First-principles data

Q: What does DFT-LDA give for hexagonal ditungsten trinitride?
A: The density of states within about 0.2 eV of the Fermi energy is 0.426 states/eV per atom.

Q: What does DFT (PBEsol) give for GeTa2Se4 in C2/m?
A: The density of states within about 0.2 eV of the Fermi energy is 0.389 states/eV per atom.

Q: What does r2SCAN meta-GGA give for kotulskite (PdTe) in P63/mmc?
A: The density of states within about 0.2 eV of the Fermi energy is 0.517 states/eV per atom, the ⟨v_F⟩ is 5.780 10⁵ m/s, the G_Hill is 19.20 GPa, the Hill-averaged Young's modulus is 54.29 GPa, the C11 is 137.6 GPa and the C12 is 104.9 GPa.

Task: estimate the DFT (PBEsol) result for CoGaAl2 in Cmcm (under biaxial strain of -3% in the (010) plane, other dimensions fixed).
Answer: density of states within about 0.2 eV of the Fermi energy 0.334 states/eV per atom, elastic strain energy 21.41 meV atom⁻¹ and avg. in-plane stress (+ = tension) -8.944 GPa